First-principles data

| Compound | Space group | System | Theory | Remark | Result | measured |
|---|---|---|---|---|---|---|
| CaCo4As2 | - | (100) thin film, ≈14-Å-thick layer, indices in the ordered crystal's lattice basis | r2SCAN meta-GGA | - | net magnetization 0.8 μB/atom | - |
| Ni3GeSi | P-6m2 | (11-20) face, slab thickness = 11.4 Å | HSE06 hybrid DFT | doubtful: it includes the strain energy of another functional's geometry | surface energy per unit area 1.7 J/m2 | - |
| LuCuAl | P31m | - | DFT (PBEsol) | - | density of states within about 0.4 eV of the Fermi energy 0.501 states/eV per atom | - |
| Mn2Cl2BrI | Cm | indium replacing manganese (next to 3 Br and 3 Cl), 1 of 8 replaced | HSE06 hybrid DFT | doubtful: the moment doesn't fit the electron count, so bands are partly filled on this k-mesh | calculated maximum bandgap in the neighbourhood of the Fermi energy 1.584 eV; calculated highest occupied to lowest unoccupied eigenvalue gap 0.000 eV; net spin magnetic moment per cell 4.5 μB; maximum atom-resolved spin moment 4.566 μB | - |
| Sc2MnS4 | C2/m | copper replacing manganese, 1 of 4 replaced | r2SCAN meta-GGA | - | net spin magnetic moment per cell 4.037 μB; maximum atom-resolved spin moment 4.350 μB | - |
| MnRuRhGe | F-43m | - | DFT (PBEsol) | - | a 5.960 Å; mass density 10.40 g/cc; average nearest-neighbor distance ⟨dNN⟩ 2.581 Å; mean separation ⟨d⟩ between germanium and its 8 closest neighbors 2.581 Å | - |
| Zn4S3Te | R3m | - | MACE-MPA-0 (machine-learned potential) | - | volume per atom 22 Å3/atom | - |
| CoPt5 | Cmmm | (010) face, slab thickness = 11.6 Å | r2SCAN meta-GGA | - | density of states within about 0.2 eV of the Fermi energy 0.983 states/eV per atom; spin polarization P close to the Fermi level -11.35 %; maximum atom-resolved spin moment 2.340 μB | - |
| ε-GaSe | - | iridium replacing selenium (site 2 of 2), Ir doping level: 25% | HSE06+D3(BJ) | doubtful | maximum atom-resolved spin moment 0.829 μB | - |
| SrMgAl4 | P6/mmm | (10-10) face, slab thickness = 4.0 Å | HLE17 | doubtful | density of states within about 0.2 eV of the Fermi energy 0.417 states/eV per atom | - |
| CaNbPd6 | P4/mmm | magnesium replacing calcium, 1 of 4 replaced | MACE-MPA-0 (machine-learned potential) | - | energy of substitution 0.2 eV | - |
| AgCuSn | I4/mmm | (100) face, slab thickness = 6.2 Å | DFT (PBEsol) | - | workfunction 4.4 eV | - |
| Gd2Bi2S3O3 | Cm | - | HSE06 hybrid DFT | - | net magnetization 1.4 μB/atom | - |
| Mn2FeSi | I4/mmm | Bi substituting for Si, 1 in 8 | DFT-LDA | - | density of states within about 0.4 eV of the Fermi energy 1.041 states/eV per atom; spin polarization P close to the Fermi level 60.92 %; net spin magnetic moment per cell 17.23 μB; maximum atom-resolved spin moment 2.497 μB | - |
| GdCoSi3 | I4mm | (100) face, slab thickness = 6.0 Å | DFT (PBEsol) | - | workfunction 4.2 eV | - |
| Ir3PtNi4Si8 | Pm | neutral silicon vacancy (site 6 of 8), periodic cell with 32 atoms | r2SCAN meta-GGA | - | density of states within about 0.4 eV of the Fermi energy 0.309 states/eV per atom | - |
| CsIBr2 | R-3m | (11-20) surface, 9.6 Å film | HSE06 hybrid DFT | - | EA 3.7 eV | - |
| TbNiAl2 | Cmcm | - | r2SCAN meta-GGA | - | formation energy from the elements -0.7 eV/atom | - |
| AuCu6Sn5 | P-6m2 | Pt substituting for Cu (site 1 of 3), 1 in 18 | DFT-LDA | doubtful: it includes the strain energy of another functional's geometry | energy of substitution -1.2 eV | - |
| NaMoO3F | P2_1/m | (010) face, slab thickness = 3.7 Å | r2SCAN meta-GGA | - | EA 4.2 eV | - |
| corundum-type In2O3 | - | - | HISS | - | calculated maximum bandgap in the neighbourhood of the Fermi energy 3.938 eV; calculated highest occupied to lowest unoccupied eigenvalue gap 3.938 eV | optical gap = 3.7 eV (corundum (α)) |
| Y2Rh3Si | R-3m | neutral yttrium-on-rhodium antisite defect, periodic cell with 24 atoms | HSE06 hybrid DFT | - | density of states within about 0.4 eV of the Fermi energy 0.416 states/eV per atom | - |
| LuFe2Si2 | I4/mmm | - | DFT (PBEsol) | - | calculated band-gap energy 0.0 eV | - |
| WFe2Ni | I-4m2 | (100) face, slab thickness = 5.4 Å | HSEsol | - | workfunction 4.4 eV | - |
| MgYPt4Al2 | R-3m | (11-20) face, slab thickness = 4.3 Å | HSE06 hybrid DFT | - | workfunction 4.3 eV | - |
| SrAuP | I41md | (100) surface, 10.7 Å film | DFT (PBEsol) | - | density of states within about 0.2 eV of the Fermi energy 0.277 states/eV per atom | - |
| Sc2Hf2Co3 | R-3m | (0001) face, slab thickness = 14.0 Å | r2SCAN+rVV10 | - | workfunction 3.0 eV | - |
| Ga6P5Sb | Cm | - | MACE-MPA-0+D3(BJ) (machine-learned potential) | - | ΘD (elastic) 313.0 K | - |
| YAgS2 | P2/m | (100) face, slab thickness = 13.0 Å | HSE06 hybrid DFT | - | ionization potential 5.5 eV | - |
| Co4Pt6Ni2CuAu3 | P1 | - | MACE-MPA-0 (machine-learned potential) | - | formation energy from the elements 0.0 eV/atom | - |
| Co2PtNi | I4/mmm | (100) face, slab thickness = 7.2 Å | DFT (PBEsol) | - | density of states within about 0.2 eV of the Fermi energy 1.361 states/eV per atom; spin polarization P close to the Fermi level -69.89 %; maximum atom-resolved spin moment 1.952 μB | - |
| Zr4AsSe5 | C2/m | - | r2SCAN meta-GGA | - | formation energy from the elements -1.5 eV/atom | - |